DFT results

With r²SCAN, we obtain for filled skutterudite NdFe₄P₁₂ an average Bader volume of Nd of 16.6 Å3, an average Bader volume of Fe of 10.1 Å3 and an average Bader volume of P of 14.9 Å3.
Calculations on Ba₂NbVO₆ in I4/mmm with r2SCAN+U yield a maximum spin moment within an atomic sphere of 1.49 μ_B.
With r2SCAN+SOC, we obtain for Rb₂SnTe₃O₁₂ in R-3m a SOC-corrected r2SCAN band gap of 1.76 eV.
Calculations on Mg6AuIn3 in P21/m with r²SCAN yield a calculated E_g^SOC of 0.00 eV.
Calculations on VNi₃Pt₃ in P6₃/m with r²SCAN yield a formation energy of -0.29 eV/atom.
With r2SCAN shifted to the HSE06 gap, we obtain for Ac(CN₂)F in P2₁/m a direct optical absorption onset E_onset at 1 μm⁻¹ of 5.14 eV, a calculated optical absorption onset relative to E_g of 0.45 eV, a direct optical absorption onset E_onset at 10 μm⁻¹ of 5.64 eV, a direct absorption coefficient at 589 nm of 0.00 per μm and an ideal PCE at 0.5 μm absorber thickness (direct transitions only) of 0.0 %.
With r2SCAN+rVV10, we obtain for Hf₃Se₂ in I4/mmm an optical dielectric constant (real part, 633 nm) of 5.3 and an absorptive part ε_2 of the complex permittivity for 633 nm light of 11.
With r2SCAN+rVV10, we obtain for AuSn3As in C2/m an Im ε_inter at ħω = 0.5 eV of 52, an Im ε_inter at ħω = 0.75 eV of 38, an Im ε_inter at ħω = 1 eV of 29, an Im ε_inter at ħω = 1.25 eV of 30, an Im ε_inter at ħω = 1.5 eV of 27 and an Im ε_inter at ħω = 2 eV of 21.
Calculations on GdCu₄Au in F-43m with r²SCAN yield a net magnetization of 1.22 Bohr magnetons per atom.
With r2SCAN+U+rVV10, we obtain for CuAl₂Br₈ in C2/m a main component V_zz of the EFG tensor at Cu of -12.5 ×10²¹ V/m², an asymmetry parameter of the electric field gradient at Cu of 0.03, a magnitude of C_Q(Cu) of 66.5 MHz, a highest pure quadrupole resonance frequency of copper of 33.3 MHz, a main component V_zz of the EFG tensor at Al of 1.92 ×10²¹ V/m² and an asymmetry parameter of the electric field gradient at Al of 0.66.
Calculations on RbTl4Br5 in Immm with r2SCAN+rVV10 yield an energy offset between the first and second valence bands of 0.21 eV.
With r²SCAN, we obtain for V4InAlN2 in P-6m2 (remark: metallic, and in good metals electrons carry most of the heat) a K/G of 1.42, a longitudinal speed of sound of 7.07 km s⁻¹, a shear sound velocity of 4.26 km s⁻¹, a v_m of 4.71 km s⁻¹, a Debye temperature T_D of 605 K and a glass limit of κ_lat of 1.6 W m⁻¹ K⁻¹.
Calculations on Ca₂YMg in P4mm with r²SCAN yield an unscreened plasma frequency of 1.86 eV, a Fermi-surface rms average of v_F of 2.33 ×10⁵ m/s, a ρ_0 × λ of 36.4 ×10⁻¹⁶ Ω m², a lowest plasma frequency ω_p of 1.81 eV, a Drude plasma energy (maximum over directions) of 1.88 eV and a ρ_0λ along the best axis of 33.9 ×10⁻¹⁶ Ω m².
With r²SCAN, we obtain for Rb3CmSb2O6 in P-3m1 a density of states effective mass for electrons of 1.4 m_e, an electron effective density of states (Nc) at room temperature of 4e+19 cm^-3, an energy offset of the next same-spin conduction band of 0.12 eV, a m_h* of 2.6 m_e, an effective hole mass for density of states calculations of 2.6 m_e and a N_v at room temperature of 1.1e+20 cm^-3.
Calculations on Pr4MgCo in F-43m with r²SCAN yield a volume of 29.3 Å³ per atom.
With r²SCAN, we obtain for CrNiSb₂ in P-3m1 a second-order elastic constant C11 of 152 GPa, a second-order elastic constant C12 of 63.7 GPa, a second-order elastic constant C13 of 61.7 GPa, a second-order elastic constant C33 of 138 GPa, a second-order elastic constant C44 of 62.3 GPa and a second-order elastic constant C14 of -5.7 GPa.